First-principles data

Crystal, System, Functional, Remark, ²H quadrupolar coupling constant (C_Q) [MHz], EFG asymmetry parameter η
amorphous In-Ga-Zn oxide (In:Ga:Zn = 2:2:1), "H atom (of a hydroxyl; nearest O at 0.970 and 2.17 Å; its O has In at 2.17 Å (which has 5 O), In at 2.28 Å (6 O)) at interstitial H (charge -1; as a hydroxyl; nearest metals In at 2.6 Å, Ga at 2.7 Å, In at 2.8 Å, Ga at 2.8 Å and In at 2.8 Å)", LAK on r²SCAN geometries, "such values missed their lab check, which had only other elements; a learned potential made the glass; metals trap two of the electrons, and in HSE06 such forms are almost never as stable as charge +1; includes a lasting rearrangement of the glass", 0.285, 0.06
a-InGaZnO4 obtained at a quenching rate of 3 K ps⁻¹, "H atom (neighbours In at 1.78 Å (which has 5 O), In at 2.03 Å (4 O); nearest O at 2.54 and 2.55 Å) at an O vacancy with one H 3.6 Å away (charge -1; as H on metal; the missing O was bonded to 2 In and 1 Zn; the metals nearest to the vacant site are Zn at 1.4 Å, Ga at 1.5 Å, In at 2.4 Å, Zn at 2.9 Å and Zn at 3.5 Å)", r2SCAN, "such values missed their lab check, which had only other elements; a learned potential made the glass; metals trap two of the electrons, and in HSE06 such forms are almost never as stable as charge +1", 0.052, 0.48